Computed values

DD-r²SCAN predicts that Fe on In's site in zinc-blende InP (space group F-43m) (in its lowest form at each charge) has a relaxation volume (charge -1, Fermi level at the valence band top) of -11.6 Å³, a relaxation volume (charge -1, Fermi level at the conduction band bottom) of -25.6 Å³, a slope of the formation energy with tensile biaxial strain in the (001) plane (charge -1, Fermi level at the valence band top) of 47 meV/% and a slope of the formation energy with tensile strain under uniaxial stress along [110] (charge -1, Fermi level at the valence band top) of 23 meV/%. r²SCAN+rVV10 predicts that one triplet O2 molecule in Y2O3 glass (bottleneck of one cell, centre to nearest atom in the undisturbed glass: 1.6 Å, closest contact: O–O 2.18 Å, transition state) (remark: a learned potential made the glass; bonds of the glass change; the search can miss sites where the gas takes an electron or reacts; for the intact gas, which may also react with the glass; the gas reacts beyond the saddle; counted from a lower form of the glass; the gas is partly an ion, which semilocal DFT favours; some of the gas's spin passes to the glass; one of the path's saddles is unconfirmed, so the barrier may be too low; a lower path may be missing) has a Bader charge of the molecule of -0.64 e, a share of the free molecule's spin that stays on it of 0.64, a bond length in the molecule of 1.288 Å, a largest displacement of an atom of the glass of 1.20 Å and a strain energy of the glass of 1.45 eV. r²SCAN on r²SCAN+rVV10 geometries gives a surface O atom (bonded to 3 In, and to Ga of the adsorbate; 0.4 Å below the adsorbate-free surface's top heavy atom) beside the adsorbed product of the step O-H* + GaMe3 → O-GaMe2* + CH4 on bixbyite (Ia-3) In2O3 with a hydroxylated (111) face carrying bridging OH at an areal density of 3.4 nm⁻² (adsorbate coverage of 0.56 per nm²) (remark: the product may have lower forms) a Bader charge of O (ground state) of -1.29 e and a Bader charge of O (with the core hole, counting its charge) of -0.82 e. DD-PBE0 on HSE06 geometries gives a complex of titanium on the gallium site and aluminum on the gallium site in beta-gallium(III) oxide (net charge 0, electron spin 1/2, host Ga sites with 6 bonds to O averaging 2.00 Å and 6 averaging 2.00 Å, symmetry close to C1) a net spin on all the Al atoms of 0.00 electrons, a net spin on all the Ga atoms of 0.01 electrons, a net spin on all the O atoms of 0.08 electrons and a net spin on all the Ti atoms of 0.91 electrons.